Computed values

With PBEsol+D3(BJ), we obtain for Sr2Li2CuAgO4 in No. 5 (remark: doubtful: it includes the strain energy of another functional's geometry) an alloy formation enthalpy from the P-4m2 parent compounds SrLiCuO2 and SrLiAgO2 of -15.10 meV per atom.